DFT results

Within PBEsol + Boltzmann transport with a constant mean free path, intermetallic Nb$_{2}$Be$_{17}$ [R-3m, no. 166] (after r2SCAN structural relaxation) (remark: the same calculation in r2SCAN missed its lab check) is found to have a weak-field ordinary Hall coefficient at 295 K with the magnetic field along the a axis of 4.21 ×10⁻¹⁰ m³/C, a normal Hall coefficient at 295 K in a weak magnetic field parallel to c (negative for n-type conduction) of 0.679 ×10⁻¹⁰ m³/C and an orientationally averaged weak-field ordinary Hall coefficient at 295 K of 3.03 ×10⁻¹⁰ m³/C. Within LAK + Boltzmann transport with a constant relaxation time, ZrMoSi (zirconium molybdenum silicide) [Pnma, no. 62] (r²SCAN geometry, b < a < c setting) (remark: the same calculation in r2SCAN missed its lab check on Hall coefficients for a constant mean free path; a component's sign depends on the scattering that is assumed) is found to have a weak-field ordinary Hall coefficient at 295 K with the magnetic field along the a axis of -0.396 ×10⁻¹⁰ m³/C, a 295 K ordinary Hall coeff. (low field, B along b, − for electrons, + for holes) of -7.57 ×10⁻¹⁰ m³/C, a normal Hall coefficient at 295 K in a weak magnetic field parallel to c (negative for n-type conduction) of 2.39 ×10⁻¹⁰ m³/C and an orientationally averaged weak-field ordinary Hall coefficient at 295 K of -1.86 ×10⁻¹⁰ m³/C. Within PBEsol + Boltzmann transport with a constant relaxation time, Hf$_{2}$CoP (hafnium cobalt phosphide) [P2$_{1}$/m, no. 11] (r²SCAN geometry, b < a < c setting) (remark: the same calculation in r2SCAN missed its lab check on Hall coefficients for a constant mean free path) is found to have an orientationally averaged weak-field ordinary Hall coefficient at 295 K of 0.031 ×10⁻¹⁰ m³/C. Pd$_{5}$CdP (palladium cadmium phosphide) [P4/mmm, no. 123] (after r2SCAN structural relaxation) was studied in PBEsol + Boltzmann transport with a constant mean free path (remark: the same calculation in r2SCAN missed its lab check; the mean Hall coefficient's sign depends on the scattering that is assumed), where its weak-field ordinary Hall coefficient at 295 K with the magnetic field along the a axis equals 3.25 ×10⁻¹⁰ m³/C, its normal Hall coefficient at 295 K in a weak magnetic field parallel to c (negative for n-type conduction) equals 0.133 ×10⁻¹⁰ m³/C and its orientationally averaged weak-field ordinary Hall coefficient at 295 K equals 2.21 ×10⁻¹⁰ m³/C. Within HSE06 + Boltzmann transport with a constant relaxation time, intermetallic SrPd$_{2}$Bi$_{2}$ [P2$_{1}$/m, no. 11] (r²SCAN geometry, b < a < c setting) (remark: the same calculation in r2SCAN missed its lab check on Hall coefficients for a constant mean free path; without dispersion, so weakly bound layers or chains may lie too far apart; a component's sign depends on the scattering that is assumed; so anisotropic that a polycrystal's value can lie far from the mean) is found to have an orientationally averaged weak-field ordinary Hall coefficient at 295 K of 3.50 ×10⁻¹⁰ m³/C. Within HSE06 + Boltzmann transport with a constant relaxation time, SrZn$_{2}$Ge$_{2}$ (strontium zinc germanide) [I4/mmm, no. 139] (after r2SCAN structural relaxation) (remark: the same calculation in r2SCAN missed its lab check on Hall coefficients for a constant mean free path) is found to have a weak-field ordinary Hall coefficient at 295 K with the magnetic field along the a axis of 9.27 ×10⁻¹⁰ m³/C, a normal Hall coefficient at 295 K in a weak magnetic field parallel to c (negative for n-type conduction) of 2.77 ×10⁻¹⁰ m³/C and an orientationally averaged weak-field ordinary Hall coefficient at 295 K of 7.10 ×10⁻¹⁰ m³/C. Within LAK + Boltzmann transport with a constant mean free path, L12 YPd3 [Pm-3m] (r2SCAN structure) (remark: the same calculation in r2SCAN missed its lab check) is found to have an ordinary Hall effect (OHE) coefficient at 295 K (weak field, negative for electrons) of 1.33 ×10⁻¹⁰ m³/C. Within HSE06 + Boltzmann transport with a constant relaxation time, marcasite-type cobalt diarsenide (r2SCAN-relaxed structure, c < a < b) (remark: the same calculation in r2SCAN missed its lab check on Hall coefficients for a constant mean free path; a component's sign depends on the scattering that is assumed; so anisotropic that a polycrystal's value can lie far from the mean) is found to have a weak-field ordinary Hall coefficient at 295 K with the magnetic field along the a axis of -1.50 ×10⁻¹⁰ m³/C, a 295 K ordinary Hall coeff. (low field, B along b, − for electrons, + for holes) of -1.70 ×10⁻¹⁰ m³/C, a normal Hall coefficient at 295 K in a weak magnetic field parallel to c (negative for n-type conduction) of -4.50 ×10⁻¹⁰ m³/C and an orientationally averaged weak-field ordinary Hall coefficient at 295 K of -2.57 ×10⁻¹⁰ m³/C. Cu3Au-type InZr$_{3}$ (after r2SCAN structural relaxation) was studied in LAK + Boltzmann transport with a constant mean free path (remark: the same calculation in r2SCAN missed its lab check), where its ordinary Hall effect (OHE) coefficient at 295 K (weak field, negative for electrons) equals 3.69 ×10⁻¹⁰ m³/C. Within RPBE + Boltzmann transport with electron-phonon scattering, intermetallic SrSn [Cmcm, no. 63] (unit cell chosen so that c < a < b) (remark: the same calculation in r2SCAN missed its lab check on Hall coefficients for a constant mean free path; so anisotropic that a polycrystal's value can lie far from the mean) is found to have a weak-field ordinary Hall coefficient at 295 K with the magnetic field along the a axis of -15.3 ×10⁻¹⁰ m³/C, a 295 K ordinary Hall coeff. (low field, B along b, − for electrons, + for holes) of 15.1 ×10⁻¹⁰ m³/C, a normal Hall coefficient at 295 K in a weak magnetic field parallel to c (negative for n-type conduction) of 2.56 ×10⁻¹⁰ m³/C and an orientationally averaged weak-field ordinary Hall coefficient at 295 K of 0.795 ×10⁻¹⁰ m³/C. RbAu4In6 [P-6m2] (r2SCAN structure) was studied in LAK + Boltzmann transport with a constant mean free path (remark: the same calculation in r2SCAN missed its lab check), where its weak-field ordinary Hall coefficient at 295 K with the magnetic field along the a axis equals 2.14 ×10⁻¹⁰ m³/C, its normal Hall coefficient at 295 K in a weak magnetic field parallel to c (negative for n-type conduction) equals 6.30 ×10⁻¹⁰ m³/C and its orientationally averaged weak-field ordinary Hall coefficient at 295 K equals 3.52 ×10⁻¹⁰ m³/C. BiPd$_{2}$O$_{4}$ (bismuth palladium oxide) [P-1, no. 2] (r²SCAN geometry, a < b < c setting) was studied in r2SCAN + Boltzmann transport with a constant relaxation time (remark: this method missed its lab check on Hall coefficients for a constant mean free path; it has a gap, or nearly one, in some functional, so may be no metal; a component's sign depends on the scattering that is assumed; so anisotropic that a polycrystal's value can lie far from the mean), where its orientationally averaged weak-field ordinary Hall coefficient at 295 K equals -28.3 ×10⁻¹⁰ m³/C. Within RPBE + Boltzmann transport with electron-phonon scattering, rock-salt ScP [Fm-3m] (remark: the same calculation in r2SCAN missed its lab check on Hall coefficients for a constant mean free path; may not be converged; the functionals disagree on the Hall coefficient's sign) is found to have an ordinary Hall effect (OHE) coefficient at 295 K (weak field, negative for electrons) of -0.391 ×10⁻¹⁰ m³/C and a phonon-limited Hall mobility μ$_{H}$ at 295 K of 2.4 cm2/V·s. Within HSE06 + Boltzmann transport with a constant mean free path, Heusler Rh2CuSn [Fm-3m] (r2SCAN structure) (remark: the same calculation in r2SCAN missed its lab check) is found to have an ordinary Hall effect (OHE) coefficient at 295 K (weak field, negative for electrons) of 4.12 ×10⁻¹⁰ m³/C. Within r2SCAN with spin–orbit coupling + Boltzmann transport with a constant mean free path, rhodium silicide [P2$_{1}$/c, no. 14] (r²SCAN geometry, a < b < c setting) (remark: the same calculation in r2SCAN missed its lab check) is found to have an orientationally averaged weak-field ordinary Hall coefficient at 295 K of 9.01 ×10⁻¹⁰ m³/C. Hg2AsF6 [C2/m] (r2SCAN structure, axes a < c < b) was studied in r2SCAN with spin–orbit coupling + Boltzmann transport with a constant mean free path (remark: the same calculation in r2SCAN missed its lab check; without dispersion, so weakly bound layers or chains may lie too far apart; so anisotropic that a polycrystal's value can lie far from the mean; numerically unsure, as it hardly conducts in one direction), where its orientationally averaged weak-field ordinary Hall coefficient at 295 K equals 24.5 ×10⁻¹⁰ m³/C.